Formula & Case & Method & Remark & Result \\
\hline
C on O's site with added H near the interface of amorphous HfO2 on amorphous InGa3Zn2O8 & 1.9 Å into the amorphous InGa3Zn2O8 from interface 1 & DFT (r2SCAN) & one site in one model; one charge is only metastable; the same calculation in HSE06 missed its lab check & transition level above valence band of amorphous InGa3Zn2O8 (+1/0) 2.74 eV \\
O vacancy with 2 N in place of 2 O beside it near the interface of amorphous Al₂O₃ on amorphous InGa₃Zn₂O₈ & 0.7 Å into the amorphous Al2O3 from interface 1 & TASK & one site in one model; one charge is only metastable; the glass itself may hold the carrier; the defect moves or rebonds away from this site; an unsure charge correction; a broken-symmetry spin state; the same calculation in HSE06 missed its lab check & transition level above valence band of amorphous InGa3Zn2O8 (+6/+5) -0.61 eV \\